r2SCAN on r2SCAN+rVV10 geometries run on AlN(0001) with three NH2 and one NH3 per four outermost Al atoms, one on each, F atom (in ClF, which has no bond to the surface; bonded to Cl) of reacted ClF3 (split into ClF2 (with no bond to the surface) and F (on H)), areal coverage of 1.00 per square nanometer (remark: the slab has an unscreened polarization field; other products may be lower) finished: ground-state QTAIM charge of F = -0.50 e
r2SCAN on r2SCAN+rVV10 geometries run on bare GaN (10-10) substrate, F atom (bonded to Mo, and to Ga of the surface; F-Mo 2.10 Å, F-surface Ga 1.95 Å) of intact adsorbed MoF6, areal coverage of 1.01 per square nanometer finished: ground-state QTAIM charge of F = -0.71 e, net Bader charge of the core-ionized fluorine atom, core-hole charge included = -0.02 e, screening electrons gained by the adsorbate with the core hole (Bader count, which overstates charge transfer) = 0.28
r2SCAN on r2SCAN+rVV10 geometries run on hydroxylated bixbyite In2O3(111), with 3.4 bridging OH per nm², F atom (bonded to 3 In of the surface) of reacted MoF6 (split into F5MoO (with O from the slab, on In) and F (on In)), coverage 0.56 per nm² (remark: other products may be lower) finished: ground-state QTAIM charge of F = -0.78 e, net Bader charge of the core-ionized fluorine atom, core-hole charge included = -0.06 e, screening electrons gained by the adsorbate with the core hole (Bader count, which overstates charge transfer) = 0.31
r2SCAN on r2SCAN+rVV10 geometries run on Ge(100)-(2×1) with two H atoms per dimer, one at each end, F atom (bonded to Ge of the surface; F-surface Ge 1.79 Å) of reacted XeF2 (split into Xe (with no bond to the surface) and 2 × F (on Ge)), areal coverage of 0.78 per square nanometer (remark: other products may be lower) finished: ground-state QTAIM charge of F = -0.75 e, net Bader charge of the core-ionized fluorine atom, core-hole charge included = -0.02 e, screening electrons gained by the adsorbate with the core hole (Bader count, which overstates charge transfer) = 0.24
r2SCAN on r2SCAN+rVV10 geometries run on bare (-111) surface of monoclinic ZrO2, F atom (bonded to C, and to Zr of the surface) of intact adsorbed CHF3, areal coverage of 0.75 per square nanometer finished: ground-state QTAIM charge of F = -0.68 e, net Bader charge of the core-ionized fluorine atom, core-hole charge included = 0.04 e, screening electrons gained by the adsorbate with the core hole (Bader count, which overstates charge transfer) = 0.10
DFT-r2SCAN run on cubic CaF2, substitutional Na impurity at the Ca site neighboring a substitutional Y impurity at the Ca site, charge 0, atom: F with 1 Y at 2.23 Å, 2 Ca at 2.36 to 2.37 Å and 1 Na at 2.52 Å, 2.2 Å from the defect finished: F Bader charge q (ground state) = -0.83 e, Δq_Bader(F) relative to the pristine bulk = 0.02 e